Computed values

the TiTaAlN (11-20) surface (space group P-6m2) (6.0 Å thick film) was studied in DFT (PBEsol), where its E_vac − EF equals 3.6 eV. the YScMn2CSi2 (010) surface (space group Cm) (9.2 Å thick film) was studied in DFT (r2SCAN) (remark: doubtful: two programs disagree under PBEsol), where its highest spin magnetic moment among all atomic sites equals 2.869 μB.